DFT results

Cu₂MoSe₄ in #121 by r2SCAN+rVV10 shifted to the HSE06 gap => n_∞ 3.03, electronic part of the relative permittivity (ε_el) 9.15, n(589 nm) 4.21, birefringence Δn at long wavelengths 0.231, double refraction for 589 nm light 0.149, direct absorption onset at α = 1 μm⁻¹ 1.82 eV
Fe2O3 in Pna21 by r2SCAN+U shifted to the HSE06 gap => direct absorption onset at α = 1 μm⁻¹ 3.45 eV, calculated absorption edge offset above E_g 0.22 eV, direct absorption onset at α = 10 μm⁻¹ 3.74 eV, direct optical absorption coefficient α at λ = 589 nm 0.00 per μm, ideal solar cell efficiency for a 0.5 μm thick absorber with direct absorption only 1.5 %